First-principles data

We ran ωB97X-D3(BJ) on the protonolysis reaction WCl6 + (CH3)3CNH2 → W((CH3)3CNH)Cl5 + HCl in the gas phase and found that its W-Cl distance (reacting bond in the first reactant) is 2.27 Å, its W-Cl Mayer bond order (reacting bond in the first reactant) is 1.17, its Hirshfeld charge on the W in the first reactant is 0.57 e, its H-N distance (reacting bond in the second reactant) is 1.02 Å and its H-N Mayer bond order (reacting bond in the second reactant) is 0.99.

When the transition state of the gas-phase protolysis WCl6 + PH3 → W(PH2)Cl5 + HCl (singlet path) is calculated with ωB97X-D3(BJ), the W-Cl distance (breaking bond) is 2.72 Å, the W-Cl Mayer bond order (breaking bond) is 0.50, the H-P distance (breaking bond) is 1.84 Å, the H-P Mayer bond order (breaking bond) is 0.30, the W-P distance (forming bond) is 2.57 Å and the W-P Mayer bond order (forming bond) is 0.86.

We ran ωB97X-D3(BJ) on the vapor-phase ligand metathesis of WOCl4 with GeH4 giving WH(O)Cl3 and GeH3Cl and found that its W-Cl distance (reacting bond in the first reactant) is 2.28 Å, its W-Cl Mayer bond order (reacting bond in the first reactant) is 1.10, its Hirshfeld charge on the W in the first reactant is 0.69 e, its Ge-H distance (reacting bond in the second reactant) is 1.53 Å, its Ge-H Mayer bond order (reacting bond in the second reactant) is 0.96 and its Hirshfeld charge on the Ge in the second reactant is 0.24 e.

We ran ωB97X-D3(BJ) on the pre-reactive complex for gas-phase ligand exchange between WH2(O)Cl2 and BH3 to form WH3(O)Cl and BH2Cl (singlet) and found that its W-Cl distance (bond that the reaction breaks) is 2.32 Å, its W-Cl Mayer bond order (bond that the reaction breaks) is 1.04, its B-H distance (bond that the reaction breaks) is 1.27 Å, its B-H Mayer bond order (bond that the reaction breaks) is 0.65, its W-H distance (bond that the reaction forms) is 2.00 Å and its W-H Mayer bond order (bond that the reaction forms) is 0.29.